DFT results

Sn3PtBa (I4mm) by r²SCAN => formation enthalpy -0.73 eV atom⁻¹
YAuPb (F-43m) by r²SCAN => rigidity modulus 39 GPa, Young's modulus 101 GPa
CrFeSe2 (P-3m1) by r²SCAN => formation enthalpy -0.49 eV atom⁻¹
rock-salt AgI by an optimally tuned hybrid (PBE-based) => tuned short-range exact-exchange mixing parameter 33.9 %, spread of the Wannier function used for tuning 2.63 Å²